Calculated properties

formula	space group	case	method	remark	result	experiment
F18Mn7Sr2	P-1	-	PBE+U	-	volume 14 Å³ per atom	-
BiSbO4 (bismuth antimonate)	P-1	under 5 GPa pressure	revTPSS	-	theoretical band gap 2.3 eV	-
CdI2-type MgBr2	P-3m1	+1% biaxial strain in the (0001) plane, other dimensions held	HSE06@PBE	-	theoretical smallest direct gap 5.435 eV	unstrained MgBr2 (P-3m1): band gap 8.2 eV
AsIn3PSb	Cm	-	PET-OMat-S (machine-learned potential)	-	volume 31 Å³ per atom	-
As2GaIn2P	Immm	under 1 GPa pressure	DFT (LDA)	-	density of states within about 0.2 eV of the Fermi level 0.523 states/eV per atom	-
W2SSe3	P3m1	-	LDA (VWN)	-	hole mass (harmonic mean over directions) 0.799 m_e	-
Bi2SSb2Se3Te2	Pm	-	HSE06@PBE	-	theoretical band gap 0.9 eV	-
Nb2SSe3	-	isolated sheet	CHGNet 0.3.0 (machine-learned potential)	-	mean in-plane Young's modulus of the sheet 33.63 N/m	-
cubic lead zirconium oxide	-	-	DFT-PBE	-	formation energy -2.5 eV per atom	-
PtTi2Zn	P4/mmm	-	vdW-DF	doubtful: it includes the strain energy of another functional's geometry	formation energy -0.5 eV per atom	-
C7GePb2Si6	P3m1	-	r²SCAN+rVV10	-	density of states within about 0.4 eV of the Fermi level 0.123 states/eV per atom	-
MgO10P2Ti2	P21/c	-	DFT-PBEsol	-	hole mass (harmonic mean over directions) 2.721 m_e	-